First-principles data

At the RPBE ΔSCF on r2SCAN+rVV10 geometries level, a Cl atom (bonded to 3 Co of the surface) of the adsorbed product of the step WCl5 → WCl4* + Cl* on clean (0001) surface of cobalt (at a coverage of 1.19/nm²) (remark: not checked against measurements; the program warned about the relaxation's electronic state; the product may have lower forms) shows a core-level Cl 2p3/2 binding-energy shift (relative to Cl bonded to H in gaseous HCl, after adding the adsorbate-free surface's work function) of -4.00 eV.
According to PBEsol ΔSCF on r2SCAN+rVV10 geometries, a Cl atom (in Cl3H5HfN3Ti; bonded to Ti; accepting 2 H bonds from N) of the adsorbed product of the step Hf-N-H* + TiCl4 → Hf-N-TiCl3* + HCl (earlier: HfCl4 binds at N-H and loses Cl as HCl, then NH3 replaces the grafted group's Cl with NH2, releasing HCl (three times)) on (0001) surface of β-Si3N4 with NH2 and NH coverages of 6.0 and 6.0 nm⁻² (at a coverage of 0.67/nm²) (remark: not checked against measurements; the product may have lower forms) has a core-level Cl 2p3/2 binding-energy shift (relative to Cl bonded to Ti in gaseous TiCl4) of -4.67 eV.
At the r2SCAN ΔSCF on r2SCAN+rVV10 geometries level, a Cl atom (in Cl4Ta; bonded to Ta; accepting an H bond from O; one of 3 alike) of the adsorbed product of the step O-H* + TaCl5 → O-TaCl4* + HCl on OH-terminated α-cristobalite SiO2(101) bearing 4.9 single Si–OH groups per square nanometer (at a coverage of 0.61/nm²) (remark: not checked against measurements; the product may have lower forms) shows a core-level Cl 2p3/2 binding-energy shift (relative to Cl bonded to Ta in gaseous TaCl5, a mean over 5 such atoms) of -1.20 eV, an initial-state part of the Cl 2p3/2 shift (relative to Cl bonded to Ta in gaseous TaCl5, a mean over 5 such atoms) of -0.59 eV and a final-state (screening) part of the Cl 2p3/2 shift (relative to Cl bonded to Ta in gaseous TaCl5, a mean over 5 such atoms) of -0.61 eV.
According to PBEsol ΔSCF on r2SCAN+rVV10 geometries, a Cl atom (in Cl4W; bonded to W) of the adsorbed product of the step WCl5 → WCl4* + Cl* on clean (111) surface of rhodium (at a coverage of 1.01/nm²) (remark: not checked against measurements; the product may have lower forms) has a core-level Cl 2p3/2 binding-energy shift (relative to Cl bonded to H in gaseous HCl, after adding the adsorbate-free surface's work function) of -3.82 eV.
According to PBEsol ΔSCF on r2SCAN+rVV10 geometries, a Cl atom (in ClF; bonded to F, and to O of the surface) of reacted ClF3 (split into ClF2 (on In and O) and F (on In)) on bare (111) slab of bixbyite-phase In2O3 (at a coverage of 0.56/nm²) (remark: not checked against measurements; other products may be lower; less sure, as electrons probably drifted into a level that the hole pulls down) has a core-level Cl 2p3/2 binding-energy shift (relative to Cl bonded to 3 F in gaseous ClF3) of -3.68 eV.
According to HSE06 ΔSCF on r2SCAN+rVV10 geometries, a Cl atom (bonded to Si; one of 2 alike) of intact adsorbed SiCl4 on AlN(10-10) slab with each top Al terminated by a single NH2 and each top N by a single H (at a coverage of 1.08/nm²) (remark: not checked against measurements) has a core-level Cl 2p3/2 binding-energy shift (relative to Cl bonded to Si in gaseous SiCl4) of -4.61 eV.
According to r2SCAN ΔSCF on r2SCAN+rVV10 geometries, a Cl atom (bonded to Mo; Cl-Mo 2.28 Å) of intact adsorbed MoO2Cl2 on bare InP(110) (coverage 0.68 per nm²) (remark: not checked against measurements; less sure, as electrons probably drifted into a level that the hole pulls down) has a core-level Cl 2p3/2 binding-energy shift (relative to Cl bonded to Mo in gaseous MoO2Cl2) of -2.94 eV and a final-state (screening) part of the Cl 2p3/2 shift (relative to Cl bonded to Mo in gaseous MoO2Cl2) of -1.95 eV.
At the HSE06 ΔSCF on r2SCAN+rVV10 geometries level, a Cl atom (in ClMoO2; bonded to Mo, and to Ga of the surface) of reacted MoO2Cl2 (split into ClMoO2 (on Ga and O) and Cl (on Ga)) on adsorbate-free β-Ga2O3(010) (at a coverage of 0.73/nm²) (remark: not checked against measurements; the surface is metastable, as it has a lower form; other products may be lower) shows a core-level Cl 2p3/2 binding-energy shift (relative to Cl bonded to Mo in gaseous MoO2Cl2) of -1.54 eV.
At the HSE06 ΔSCF on r2SCAN+rVV10 geometries level, a Cl atom (bonded to P, and to Hf of the surface; one of 2 alike) of intact adsorbed PCl3 on hydroxylated m-HfO2(-111) slab with 2.3 singly coordinated and 2.3 bridge-bonded OH groups per nm² of surface (at a coverage of 0.76/nm²) (remark: not checked against measurements; at best metastable, as a reacted form is lower) shows a core-level Cl 2p3/2 binding-energy shift (relative to Cl bonded to P in gaseous PCl3) of -0.83 eV.